Simulation summary

HSE06 predicts that a C_B-V_N pair in cubic BN (boron nitride) [F-43m] (charge +1, spin 1/2, about C3v symmetry, nucleus: B with 4 N at 1.56 Å, 3.7 Å from the atom with the most spin, mean of 3 alike) (remark: in a test radical the isotropic part was over 25% off the all-electron value) has a ¹¹B isotropic HFCC of 3.17 MHz and an A_dip(¹¹B) (A∥ = A_iso + 2A_dip) of 0.61 MHz.